| crystal | space group | system | functional | remark | result |
|---|---|---|---|---|---|
| ordered ScP0.5Sb0.5 | P6_3/mmc | on the lattice of Sc2PBi | r²SCAN | - | density of states within about 0.2 eV of the Fermi level 0.289 states/eV per atom; shear modulus (Hill average) 47.71 GPa; Young's modulus (Hill average) 118.2 GPa; elastic constant C11 121.2 GPa; elastic constant C12 41.74 GPa; elastic constant C13 54.15 GPa |
| AuCuBi2O2Se2 | P-4m2 | - | HSE06 | - | density 9.941 g/cm³; mean distance to the nearest neighbour 2.499 Å; lattice constant a 3.934 Å; lattice constant c 9.371 Å; mean distance from the Au site to its 8 nearest neighbours 2.727 Å |
| CoAg | P2_1/m | - | r²SCAN | - | magnetic moment 0.96 μB per atom |
| ordered Hf0.75Ti0.25S2 | - | sheet, +3% biaxial strain in its plane | HISS | - | theoretical band gap 2.26 eV |
| Zr2NiSbP | P6_3/mmc | on the lattice of Zr2NiAsP | PBEsol+DMFT | - | theoretical band gap 0.00 eV |
| CrSn2 | P6_222 | -0.75% biaxial strain in the (0001) plane | optB88-vdW | - | magnetic moment 0.79 μB per atom |
| Au5Zn3 | P4/mmm | - | MACE-MPA-0 (machine-learned potential) | - | volume 16.7 Å³ per atom |
| Ti4MoGa | P4/mcc | - | r²SCAN | - | volume 16.9 Å³ per atom |
| YNi2TaO6 | R3 | - | HSE06 | - | magnetic moment 0.00 μB per atom |
| Ti3Pd2PtGe2Si | Amm2 | - | r²SCAN | - | formation energy -0.82 eV per atom |
| CdPtSn | F-43m | - | PBEsol | without LO-TO splitting | highest zone-center phonon 143 cm⁻¹ |
| V2MoO8 | C2/m | - | PBEsol | - | density of states within about 0.4 eV of the Fermi level 0.164 states/eV per atom |